Task: estimate the r²SCAN result for the neutral Hf vacancy (V(Hf)) (site 4 of 4) in Hf4NbC2N3 (Cm) (supercell size: 30 atoms).
Answer: average DOS within approximately ±0.4 eV of the Fermi level 0.230 states/eV per atom